PBEsol on HSE06 geometries run on monoclinic ZrO2 (P21/c), nearest-neighbor Cl_O–V_O pair, charge 0, spin 1/2, on the O site with 3 Zr at a mean 2.09 Å and the O site with 3 Zr at a mean 2.09 Å, about C1 symmetry, nucleus: Zr with 6 O at 2.03 to 2.32 Å and 1 Cl at 2.47 Å, 4.59 Å from the atom with the most spin (remark: hardly checked against measurements for such a metal; the orbital term is left out, and may be large; the isotropic part lacks core polarization) finished: anisotropic component (A∥ − A_iso)/2 of the ⁹¹Zr hyperfine tensor = -0.77 MHz
r²SCAN on HSE06 geometries run on zircon (ZrSiO4), nearest-neighbor F_O–F_O pair, charge +1, spin 1/2, about C2 symmetry, nucleus: Zr with 6 O at 2.14 to 2.33 Å and 2 F at 2.32 Å, with the most spin (remark: hardly checked against measurements for such a metal; this charge is never the stable one; the orbital term is left out, and may be large; the isotropic part lacks core polarization; in a test radical the isotropic part was over 25% off the all-electron value) finished: anisotropic component (A∥ − A_iso)/2 of the ⁹¹Zr hyperfine tensor = 24.1 MHz
r²SCAN on HSE06 geometries run on ordered Hf0.5Zr0.5O2 (Pc), nearest-neighbor La_Zr–Ta_Hf pair, polar orthorhombic phase, Hf and Zr in alternate (001) planes, charge -1, spin 1/2, about C1 symmetry, nucleus: Zr with 7 O at 2.04 to 2.26 Å, 3.45 Å from the atom with the most spin (remark: hardly checked against measurements for such a metal; the isotropic part lacks core polarization; in a test radical the isotropic part was over 25% off the all-electron value) finished: anisotropic component (A∥ − A_iso)/2 of the ⁹¹Zr hyperfine tensor = -0.55 MHz